bcc Cs(110)/hexagonal InN(11-20) contact by r2SCAN+rVV10 with HSE06 band edges (remark: this method failed a lab check: a barrier's change between two metals on one substrate) -> electron barrier -0.97 eV, hole barrier 1.65 eV
ScPd on AlN(000-1) by DFT-r2SCAN -> interface energy 1.47 J/m²
La2Ni3–InGaP2(110) interface by r2SCAN with HSE06 band edges (remark: this method failed its lab check) -> electron barrier 0.75 eV, hole barrier 0.99 eV
perovskite SrBiO3(010) with an orthorhombic CrB(010) overlayer by r2SCAN+rVV10 (remark: this method failed a lab check: work of separation) -> work of separation 3.12 J/m²
Ti(0001) on PbWO4(001) (scheelite structure) by r2SCAN+rVV10 with HSE06 band edges (remark: the interface didn't stay intact) -> electron barrier 1.08 eV
cubic LuNiSb(110) with a C15 YRh2(110) overlayer by r2SCAN+rVV10 -> shortest distance across 2.31 Å, interface dipole 0.30 eV
GaN–a-In0.7Ti0.3O1.65 interface by r2SCAN with hybrid band edges (remark: a learned potential made the glass) -> hole barrier 1.113 eV
orthorhombic MgSiN2(010) with a hexagonal Nb5N6(10-10) overlayer by r2SCAN+rVV10 (remark: this method failed a lab check: work of separation) -> work of separation 3.09 J/m²
orthorhombic CaSO4(010) with a rhombohedral Al2O3(01-12) overlayer by r2SCAN+rVV10 -> work of separation 1.17 J/m², shortest distance across 1.90 Å, interface dipole 0.22 eV
R3m MoS2(0001) on Fm-3m PbTe(100) by r2SCAN+rVV10 with HSE06 band edges -> valence offset (film less substrate) -0.81 eV
Sb–c-BN(110) interface by r2SCAN with HSE06 band edges (remark: this method failed its lab check) -> electron barrier 2.25 eV, hole barrier 3.53 eV
cubic BaZrO3(100)/orthorhombic MoO3(100) by r2SCAN+rVV10 with HSE06 band edges -> valence offset (film less substrate) 1.97 eV, conduction offset (film less substrate) 3.44 eV
CaSi2–CdTe(001) interface by DFT-r2SCAN -> interface energy -0.89 J/m²
F-43m CdSe(110) on Pca21 ZrO2(110) by r2SCAN+rVV10 with HSE06 band edges -> valence offset (film less substrate) 1.96 eV, conduction offset (film less substrate) -2.15 eV
tetragonal Ta2Si(101) with a hexagonal Ti2AlC(0001) overlayer by r2SCAN+rVV10 -> work of separation 4.09 J/m², shortest distance across 2.50 Å, contact potential 0.75 eV
CoSi2(001) contact to Si(001) with Co at half-monolayer coverage and aluminum substituted for silicon at the interface, 0.84×10¹⁴ per cm² by DFT-r2SCAN (remark: the contact is strongly strained; an idealized interface; this method failed its lab check) -> segregation energy (from the interior of Si) -1.14 eV, segregation energy (from the interior of CoSi2) -0.26 eV